Simulation summary

| Formula | Theory | Remark | Thermochemical onset at 0 K [eV] |
|---|---|---|---|
| the gas-phase dissociative ionization e⁻ + AlMe2(CF3) → AlMe2 + CF3⁺ + 2 e⁻ | r²SCAN-D4//ωB97X-D3(BJ) | not checked against measurements | 12.38 |
| gas-phase dissociative electron attachment e⁻ + ZnCl(OEt) → Zn(OEt) + Cl⁻ | B2GP-PLYP-D3(BJ)//ωB97X-D3(BJ) | not checked against measurements | 0.91 |
| dissociative electron ionisation of an isolated TaO(NH2)2 molecule giving neutral Ta(NH2)2, O⁺ and 2 outgoing electrons | B2GP-PLYP-D3(BJ)//ωB97X-D3(BJ) | not checked against measurements | 22.02 |
| the gas-phase dissociative electron attachment e⁻ + La(OMe)3 → La(OMe)2 + OCH3⁻ | PBE0-D3(BJ)//ωB97X-D3(BJ) | not checked against measurements | 3.01 |
| gas-phase dissociative ionization e⁻ + Ru(EtCp)Et(CO)2 → Ru(EtCp)Et(CO) + CO⁺ + 2 e⁻ | r²SCAN-D4//ωB97X-D3(BJ) | not checked against measurements | 15.61 |
| reaction Fe(CO)2(g) + e⁻ → Fe(CO)⁺(g) + CO(g) + 2e⁻ | CCSD(T)//ωB97X-D3(BJ) | not checked against measurements; a large triples correction; spin-contaminated | 8.35 |
| gas-phase ion-pair formation e⁻ + AlH2(vinyl) → AlH(vinyl)⁺ + H⁻ + e⁻ | PBE0-D3(BJ)//ωB97X-D3(BJ) | not checked against measurements | 9.55 |
| the gas-phase dissociative ionization e⁻ + TaOF2 → TaOF⁺ + F + 2 e⁻ | PBE0-D3(BJ)//ωB97X-D3(BJ) | not checked against measurements | 14.75 |
| gas-phase dissociative electron attachment e⁻ + Mg(NEtMe)(OH) → Mg(OH)⁻ + NEtMe | CCSD(T)//ωB97X-D3(BJ) | not checked against measurements | 1.86 |
| dissociative electron attachment to gas-phase BH(NH3) yielding H⁻ and B(NH3) | ωB97M-V//ωB97X-D3(BJ) | not checked against measurements; a ground state's spin is unsure | 2.91 |
| dissociative electron ionisation of an isolated FeBr2(CO) molecule giving neutral FeBr(CO), Br⁺ and 2 outgoing electrons | ωB97M-V//ωB97X-D3(BJ) | not checked against measurements | 14.73 |
| the gas-phase ion-pair formation e⁻ + AlCl(OSiMe3) → Al(OSiMe3)⁺ + Cl⁻ + e⁻ | ωB97M-V//ωB97X-D3(BJ) | not checked against measurements | 7.89 |